Computed values

formula & space group & case & observed & functional & remark & result \\
\hline
trigonal Al1 Ga5 N6 & P31m, No. 157 & - & - & DFT-PBEsol & - & formation energy from the elements -0.77 eV per atom \\
trigonal Hf2 S6 Ti1 & P3̄m1, No. 164 & indium incorporated on the hafnium sublattice (In_Hf), 12.5% In & - & DFT (LDA) & doubtful & net spin magnetic moment per cell 0.031 Bohr magnetons; maximum spin magnetic moment on a single atom 0.002 Bohr magnetons \\
tetragonal C2 Nb1 Ta1 & P4/mmm, No. 123 & neutral niobium-site vacancy (V_Nb), 32-atom cell, from the pure elements & - & DFT-PBE & doubtful: it includes the strain energy of another functional's geometry & E_f 4.18 eV \\
beta-tin(100) surface & - & 11.9 Å film & Sn (I41/amd): mean surface energy 0.685 J/m² (at the melting point) & PET-OMat-S (machine-learned potential) & - & surface formation energy 0.37 J/m2 \\
Li2PtGa & F-43m & (110) surface, 8.5 Å film & - & DFT-PBEsol & - & surface formation energy 1.07 J/m2 \\
trigonal C6 Nb3 Si2 Zr1 & P3m1, No. 156 & - & - & PET-OMat-S (machine-learned potential) & - & formation energy from the elements 0.03 eV per atom \\
orthorhombic C3 Ge1 Si4 & Amm2, No. 38 & gallium incorporated on the silicon sublattice (Ga_Si) (next to 4 C), 1 in 16 & - & DFT (LDA) & doubtful: it includes the strain energy of another functional's geometry & substitutional energy -0.49 eV \\
orthorhombic Al1 As5 Ga3 In1 & Imm2, No. 44 & - & - & DFT-PBEsol & - & volume 23.8 Å3/atom \\
Ga3PO7 & R3m & neutral Ga vacancy, 33-atom cell & - & DFT (LDA) & - & net spin magnetic moment per cell 3 Bohr magnetons; maximum spin magnetic moment on a single atom 0.492 Bohr magnetons \\
chalcopyrite silver gallium selenide(110) surface & I4̄2d, No. 122 & 4.2 Å film & - & vdW-DF2 & doubtful: it includes the strain energy of another functional's geometry & surface formation energy 0.23 J/m2 \\
monoclinic Al2 Ga1 N4 Sc1 & Pm, No. 6 & under +3% of biaxial strain in the (010) plane ({11-20} on the underlying hexagonal axes) & - & revPBE & - & calculated largest gap near E_F 2.862 eV; calculated energy of the lowest unoccupied state relative to the highest occupied state 2.862 eV \\
orthorhombic Cs2 Se3(100) surface & Cmc2₁, No. 36 & 16.2 Å film & - & DFT-PBEsol & doubtful: it includes the strain energy of another functional's geometry & surface formation energy 0.18 J/m2 \\